Calculated properties

Crystal  Space group  Functional  E_f [eV atom⁻¹]  expt.
AuAlTe2  I-42d  r²SCAN+rVV10  -0.30  -
rhombohedral NaBa3PdO6  R-3c, No. 167  r²SCAN  -2.06  -
hexagonal Nb3S4  P63/m, No. 176  r²SCAN  -1.30  -
Co5Al6  Immm  r²SCAN  -0.46  -
half-Heusler TiNiSn  F-43m, No. 216  r²SCAN+rVV10  -0.59  -
Ti2Sn3O10  P21  r²SCAN  -2.43  -
tetragonal LiY4Al3  I4/mmm, No. 139  r²SCAN  -0.37  -
orthorhombic BaZnF4  Cmc21, No. 36  rev-vdW-DF2  -3.23  -
MnFeB  C2/m  r²SCAN  -0.23  -
trigonal MnTi2S6  P-3m1, No. 164  r²SCAN  -1.26  -
orthorhombic HfWSi  Pnma, No. 62  r²SCAN  -0.65  -
trigonal Ba3FeTa2O9  P-3m1, No. 164  r²SCAN  -3.07  -
tetragonal Ti6C2O  P42/mnm, No. 136  r²SCAN  -1.18  -
cubic Cr4SiS8  F-43m, No. 216  r²SCAN  -0.93  -
orthorhombic ZnSO4  Pnma, No. 62  r²SCAN  -1.57  formation enthalpy -983 kJ/mol (298 K)
chalcopyrite BeSiAs2  -  HSEsol  -0.31  -
monoclinic Ta5Rh  C2/m, No. 12  r²SCAN+rVV10  -0.25  -
rhombohedral CdAlSbTe  R3m, No. 160  HSE06+D3  -0.31  -
NaIn5S8  R-3m  r²SCAN+rVV10  -0.84  -
tetragonal Ta2CN  P4/mmm, No. 123  r²SCAN  -0.84  -
CsAsCl4  P21  r²SCAN  -1.33  -
monoclinic Ag2ZrTe3  C2/m, No. 12  r²SCAN  -0.58  -
triclinic Sn2Ge2O7  P-1, No. 2  r²SCAN+rVV10  -1.74  -
monoclinic Ag2ZnBr2Cl2  C2, No. 5  r²SCAN+rVV10  -0.80  -